First-principles data

LiAgCu [P3m1, #156]; SevenNet-l3i5 (machine-learned potential); lowest q = 0 optical phonon frequency ν_opt (minus sign if imaginary): 76.64 cm^-1
TiPt₅ [Cmmm, #65], on the lattice of TiRu5; r2SCAN meta-GGA; lowest q = 0 optical phonon frequency ν_opt (minus sign if imaginary): 104.7 cm^-1
AlTe [R3̄m, #166], started as C2/m; rev-vdW-DF2; lowest q = 0 optical phonon frequency ν_opt (minus sign if imaginary): 48.83 cm^-1; orientation-averaged phonon thermal conductivity at 300 K: 9.671 W/m·K; lattice contribution to the thermal conductivity normal to the c axis at 300 K: 13.73 W/m·K; κl,avg (300 K, no isotope scattering): 10.32 W/m·K
Ti₂Ir₂BiSb [P4̄m2, #115], on the lattice of Hf2Ir2BiSb; HSE06 hybrid DFT; lowest q = 0 optical phonon frequency ν_opt (minus sign if imaginary): 66.68 cm^-1